Calculated properties

When Hg₃Au₂S₄ [C2/c] is calculated with r²SCAN+rVV10, the modulus of rigidity is 8 GPa and the modulus of elasticity is 23 GPa.

We ran r2SCAN on La₂Lu₂IrAu₃ [Pmm2] (spin polarisation off) and found that its modulus of rigidity is 26 GPa and its modulus of elasticity is 71 GPa.

When BaPbAs [P4/nmm] is calculated with r2SCAN, the modulus of rigidity is 16 GPa and the modulus of elasticity is 42 GPa.

We ran r²SCAN+rVV10 on KNaV₂N₄ [P4/nmm] and found that its modulus of rigidity is 43 GPa and its modulus of elasticity is 111 GPa.